Simulation summary

1. monoclinic WMoSi$_{4}$ (C2/m), under biaxial strain of +1% in the (001) plane: PBEsol lattice constant a 8.529 Å, lattice constant b 3.227 Å, lattice constant c 6.373 Å, density 8.036 g/cm³, mean distance to the nearest neighbour 2.603 Å, shortest distance from W to its first shell of neighbours 2.609 Å
2. cubic CdO (F$\bar{4}$3m), under biaxial strain of -0.75% in the (001) plane: PBEsol0 calculated band gap 1.6 eV [measured: unstrained CdO (Fm-3m): optical gap 2.1 eV (mostly optical data, may exceed electronic gap)]
3. rhombohedral InCu$_{3}$O$_{2}$ (R$\bar{3}$m), under 7.5 GPa: PET-OMAD-S (machine-learned potential) volume 14 Å³ per atom
4. antiperovskite Ti$_{3}$AlC, under 2 GPa: PBEsol calculated band gap 0.0 eV
5. monoclinic CdHg$_{5}$Te$_{6}$ (C2), under biaxial strain of +1% in the (001) plane: HSE06@PBE calculated band gap 1.1 eV
6. LiMgN (Pnma): PET-OMAD-S (machine-learned potential) lowest optical phonon at the zone centre (negative if imaginary) 153.0 cm⁻¹
7. rhombohedral CdZnO$_{2}$ (R3m), under 8 GPa: PBEsol volume 13 Å³ per atom
8. trigonal AuNiSn$_{2}$ (P$\bar{3}$1m): PBEsol calculated band gap 0.0 eV
9. PbLaFe2O6 (R32): PET-OMat-S (machine-learned potential) lowest optical phonon at the zone centre (negative if imaginary) -39.30 cm⁻¹
10. trigonal Al$_{3}$B$_{5}$N$_{8}$ (P3m1): PET-OMAD-S (machine-learned potential) (remark: doubtful: it includes the strain energy of another functional's geometry) formation energy -0.6 eV per atom
11. GaAlP2 (R3m): PBE (remark: without LO-TO splitting) highest zone-center phonon frequency 444 cm⁻¹
12. tetragonal BaCaLuAsO$_{6}$ (P4$_{2}$/mmc): PBE+D3 mean electron effective mass 0.36 electron masses
13. Co3N (P6322): PET-OMat-S (machine-learned potential) volume 10 Å³ per atom
14. monoclinic InNbS$_{2}$Se$_{2}$ (Pm): PBE+rVV10L density of states within about 0.2 eV of the Fermi level 0.263 states/eV per atom
15. NbOBrI, nanosheet: PBEsol ionization potential 5.5 eV
16. rhombohedral Al$_{2}$PSb (R3m), biaxially strained by +1.6% in the (0001) plane, cell otherwise fixed: PBEsol mean distance to the nearest neighbour 2.471 Å, shortest distance from P to its first shell of neighbours 2.383 Å, longest distance from P to its first shell of neighbours 2.500 Å